First-principles data

1. GaAs (F-43m) with 6.25% of the As atoms replaced by Bi (1.4×10²¹ cm⁻³), periodic array of neutral dopants, at the undoped r2SCAN lattice, site symmetry -43m: r2SCAN meta-GGA (remark: not checked against measurements) average Bi nearest-neighbor distance 2.633 Å, distance of Bi from the ideal lattice position 0.00 Å, mean bond distance between the atom to be replaced and its first neighbours in the perfect host crystal 2.454 Å
2. alpha-quartz silica (P3₂21, no. 154), N–Cu complex (N_{O}–Cuᵢ), charge +1, spin 1/2, about C1 symmetry, nucleus: O with 2 Si at 1.61 to 1.63 Å, 2.82 Å from the atom with the most spin: PBEsol on HSE06 geometries isotropic hyperfine interaction with the oxygen-17 nucleus -1.46 MHz, electron–nuclear dipolar coupling constant T for ¹⁷O (A∥ = A_iso + 2T) -1.41 MHz, ¹⁷O CQ -5.20 MHz, Voronoi spin population of the atom 0.007 electrons
3. gaseous ethoxytrimethylsilane (SiMe3(OEt)), C atom (bonded to 2 H, O and C), isolated molecule: r2SCAN ΔSCF on r2SCAN+rVV10 geometries carbon 1s ionisation energy referred to the vacuum level and calibrated against one measured line 292.04 eV, ΔBE(C 1s) vs. gas-phase CH₄ (reference C bonded to 4 H) 1.20 eV, initial-state component of the C 1s binding energy shift with respect to C coordinated by 4 H atoms in gaseous CH₄ 1.89 eV, screening term in ΔEB(C 1s) relative to C bound to 4 H in CH₄(g) -0.69 eV
4. 4H-silicon carbide, Ir dopant on a Si site, on the 2b site with 4 C neighbours at a mean 1.89 Å, in the growth that favours it most, with chemical potentials relative to the elements of -0.87 eV for Ir and -0.59 eV for Si: r2SCAN with HSE06 band edges (remark: an unsure finite-size correction; not checked against measurements) formation energy in the -3 charge state with the Fermi level at the valence band maximum 14.22 eV
5. sublimation Zn(C4H7O2)2(s) → Zn(C4H7O2)2(g) (C4H7O2 has SMILES CC(C)C(=O)[O-]), chain structure, space group P21, 4 formula units per primitive cell: rev-vdW-DF2 (remark: this method missed its lab check on differences between like compounds; the volume may be wrong, to judge by measurements; this functional's sublimation energies depend on the pseudopotentials) E_sub (no ZPE or thermal corrections) 184.7 kJ mol⁻¹, latent heat of sublimation at 298 K, estimated by subtracting 2RT from the static energy 179.8 kJ mol⁻¹
6. gaseous Cu(OH), name: hydroxocopper: PBE0-D3(BJ)//ωB97X-D3(BJ) (remark: not checked against measurements) vertical ionisation energy (VIE) 9.18 eV, adiabatic ionisation energy 9.14 eV, EA_v 0.99 eV, adiabatic electron affinity 1.02 eV, vertical detachment energy (VDE) of the anion 1.10 eV
7. O-deficient, In-doped monoclinic HfO₂ (P21/c), 6.25% of cation sites holding In and 1.56% of O sites empty for charge neutrality, stress-free, one quasi-random Hf30In2O63 cell: DFT-LDA average low-frequency dielectric constant at constant strain 17.2, ε_min^S (static, smallest principal value) 14.2, intermediate principal static dielectric constant at constant strain 17.9, maximum principal value of the clamped static dielectric tensor (constant strain) 19.4
8. bare Ru(0001), reaction [C4H10O3P]H* + Ru(EtCp)2 → [C4H10O3P]Ru(EtCp)* + EtCpH (Ru(EtCp)2 = bis(ethylcyclopentadienyl)ruthenium) at a full inhibitor layer of butylphosphonic acid (bound by BuPO3H2 → PC4H10O3* + ½ H2; 5.7 per nm²), 1.57 nm² cell, gas at 10 Pa: transition-state theory on rev-vdW-DF2//r2SCAN+rVV10 (remark: not checked against measurements; from a constrained structure, not a true saddle; the reference layer relaxed to a lower form; with estimated vibrations) Arrhenius activation energy of the surface reaction starting from the adsorbed state at 250 °C 7.41 eV, log10 of the rate constant from the adsorbed state in s⁻¹ at 250 °C -58.6, lg of the reactive collision probability at the surface at 250 °C -71.1
9. Rh(111) with an adatom, reaction Rh* + Hacac(g) → Rh(acac)(g) + 0.5 H2(g) at the added Rh atom (originally bonded to 3 Rh), 1.55 nm² cell: RPBE//r2SCAN+rVV10 (remark: not checked against measurements; another spin state is close in energy; its electronic state is in doubt; r2SCAN+rVV10's magnetism here may be an artefact) energy of the overall reaction per atom removed 2.17 eV
10. reaction NH₃* + F* → NH₂* + HF* on the Ir(211) surface: r2SCAN+rVV10//rev-vdW-DF2 (remark: not checked against measurements) energy of reaction with all species adsorbed separately 0.34 eV
11. ordered Hf₀.₅Zr₀.₅O₂ (Pc, no. 7), Ti dopant on a Hf site, polar orthorhombic phase, Hf and Zr in alternate (001) planes, charge -1, spin 1/2, about C1 symmetry, nucleus: O with 1 Hf at 2.01 Å, 1 Zr at 2.11 Å and 1 Ti at 2.13 Å, 2.13 Å from the atom with the most spin: r2SCAN on HSE06 geometries (remark: in a test radical the isotropic part was over 25% off the all-electron value) isotropic hyperfine interaction with the oxygen-17 nucleus -0.78 MHz, electron–nuclear dipolar coupling constant T for ¹⁷O (A∥ = A_iso + 2T) -1.38 MHz
12. reduced-density amorphous InGaZnO₄ (ρ = 5.24 g cm⁻³), In atom (bonded to 5 O; 3.95 Å from the defect) at an O vacancy (charge +2; the missing O was bonded to 2 In and 2 Zn; nearest metals Zn at 2.3 Å, In at 2.5 Å, Zn at 3.1 Å, Ga at 3.3 Å and In at 3.3 Å): r2SCAN meta-GGA (remark: not checked against measurements; a learned potential made the glass; without the cell's charged background, about 0.2 eV higher per unit of positive charge; with the core hole its sign may differ) ΔEB(In 1s, initial state) with respect to the pristine-film In average 0.13 eV, In 1s binding energy shift in the initial-state approximation, relative to the same atom without the defect -0.22 eV
13. organosilicate glass (SiCOH) with CH3/Si = 2/3 (Si₂₇C₁₈O₄₅H₅₄ model), reaction Si-CH3 + NH3 → Si-NH2 + CH4 of one molecule with one Si-CH3 bond, at one 1.83 Å bond picked as typical, with the attacked Si bonded to 3 O and 1 C, and the leaving C to 3 H and 1 Si at angles of 108°, 111° and 113° to the bond, before the molecule comes: r2SCAN+rVV10 (remark: the glass is a bond-switching model) Bader charge on Si at the site of attack 3.15 e, QTAIM charge of the leaving C atom -0.78 e
14. gas-phase reaction Zn(SiH3)Cl → Zn(SiH3) + Cl: a collision-limit estimate on ωB97M(2)//PBE0-D3(BJ) (remark: not checked against measurements) upper-limit estimate of log10(k∞ / s⁻¹) at T = 200 °C -32.7, upper-limit estimate of log10(k∞ / s⁻¹) at T = 300 °C -24.0, upper-limit estimate of log10(k∞ / s⁻¹) at T = 400 °C -17.9
15. Mo on the Si site at the (110) twin boundary in MnP-type NiSi, substituting for Si 1.0 Å from the boundary plane, one solute atom per 0.68 nm²: r2SCAN meta-GGA (remark: not checked against measurements) segregation energy relative to a substitutional site in bulk NiSi (negative = favorable segregation) -0.47 eV
16. RuAl (Pm-3m), Ta on Ru's site, rich limits set by the pure elements or spontaneous vacancies, ignoring other compounds: optB86b-vdW on r2SCAN geometries (remark: not checked against measurements) dissolution energy of Ta from bulk Ta (Ru-rich) 0.63 eV, dissolution energy of Ta from bulk Ta (Al-rich) -0.63 eV
17. initially bare HfO₂(1̄11) (monoclinic phase) + 3.1 HCl/nm² adsorbed, 1.31 nm² cell: r2SCAN+rVV10 (remark: a rebuilt layer, which a real surface needn't reach) mean Bader charge before modification of surface Hf bonded to 1 Cl of the added atoms 2.69 e, mean QTAIM (Bader) atomic charge of surface Hf in the modified surface, 1 added Cl attached 2.70 e, mean interatomic distance, prior to modification, along the Hf–O back bonds that stay intact, for surface Hf binding 1 added Cl 2.115 Å, dbb(Hf–O), mean over intact back bonds, after modification, surface Hf bonded to 1 added Cl 2.129 Å
18. gaseous RuOCl, name: chlorooxoruthenium: binary-encounter-Bethe (BEB) theory on Hartree-Fock orbitals with an ωB97M-V threshold (remark: not checked against measurements; its ionization threshold is unsure; Hartree-Fock's electronic state may differ from DFT's; a ground state's spin is unsure) total cross section for ionization by electron impact at 70 eV 8.80 Å², total cross section for ionization by electron impact at 100 eV 8.76 Å², total cross section for ionization by electron impact at 200 eV 7.25 Å², total cross section for ionization by electron impact at 500 eV 4.42 Å², total cross section for ionization by electron impact at 1000 eV 2.72 Å²
19. O_i in a-In-Ga-Zn-O (In:Ga:Zn = 10:1:1), mean over sites: r2SCAN meta-GGA (remark: a learned potential made the glass; not checked against measurements, and a related check on crystals missed) (0/2−) level relative to the valence band maximum 0.56 eV
20. pentamagnesium digallide (Ibam, no. 72), r2SCAN structure, axes c < a < b: HSE06 + Boltzmann transport with a constant mean free path (remark: not checked against measurements) orbital MR (B ⊥ I, Bλ = 100 T nm, three-axis average) 3.9 %, orbital MR (B ⊥ I, Bλ = 1000 T nm, three-axis average) 70 %, orbital LMR at B × MFP = 100 T nm (mean of three axes) 2.0 %, orbital LMR at B × MFP = 1000 T nm (mean of three axes) 26 %
21. Cl-covered Si(111), reaction SiCl2(g) + Cl* → SiCl3* (insertion in a surface bond) at a surface Si atom, 1.15 nm² cell: r2SCAN+rVV10 (remark: not checked against measurements) activation barrier relative to the adsorbed state 0.88 eV, saddle-point energy relative to the separated reactants 0.61 eV, energy barrier of the reverse step 1.53 eV, Ea,overall (largest energy increase from any state to a later one) 0.88 eV
22. Be-alloyed rock-salt MgO containing 4 Be in place of Mg per 16 formula units, one quasi-random cell, (111) film at +1% biaxial strain, space group P1, pseudocubic axes a ≤ b ≤ c: PBEsol on r2SCAN+rVV10 geometries (remark: not checked against measurements; for one orientation of the dopants) mean Born effective charge Z*aa of Be 1.84 e, average Z*bb(Be) 1.86 e, mean Z*cc(Be) 1.80 e, mean Born effective charge Z*aa of Mg 1.98 e, average Z*bb(Mg) 1.98 e, mean Z*cc(Mg) 1.99 e
23. Ti substituting for Al at the non-ground-state (metastable) Σ5 (310)[001] symmetric tilt boundary in θ-CuAl₂, one solute atom per 0.91 nm²: r2SCAN meta-GGA (remark: not checked against measurements) Rice-Wang ΔW_sep per solute, most favorable free-surface site on either side of the fracture (< 0 embrittling) 0.72 eV, Δ(2γ_int), solute at its most stable site on either fracture surface 0.13 J m-2, ΔE_seg,surf vs substitutional site in bulk CuAl₂, most stable site on either fracture surface, negative if bound -0.07 eV
24. perovskite SrHfO3 with 1 Hf vacancy and 2 O vacancies in 8 formula units, lowest arrangement found, stress-free, space group P1, pseudocubic axes a ≤ b ≤ c, single domain at 0 K and fixed strain: DFT (PBEsol) (remark: the same calculation in r2SCAN+rVV10 missed its lab check) minimum principal static relative permittivity 21.9, middle eigenvalue of ε_static 22.9, maximum principal static relative permittivity 27.8